DFT results

[DFT-r2SCAN] V8GaC4 (space group #12): ħω_p (r²SCAN) = 2.39 eV, line resistivity at 8 nm linewidth and 300 K (square cross-section, r2SCAN) = 76.9 uOhm cm, electrical resistivity due to phonon scattering at 77 K, calculated with Ziman's formula and the r2SCAN functional = 8.98 uOhm cm, τ_Drude (300 K, r2SCAN) = 8.5 fs, temperature coefficient of resistivity (TCR) due to electron-phonon scattering at 300 K, calculated with r2SCAN = 0.416 % per K, electrical resistivity anisotropy ratio (max/min) = 2.37
[DFT-r2SCAN] HfCuAu (space group I4mm): mass per unit volume = 14.57 g/cc, signed distance to the hull of all other phases (positive above) = 64 meV per atom, cohesive energy = 4.93 eV per atom, electronic DOS g(EF) = 0.32 per eV per atom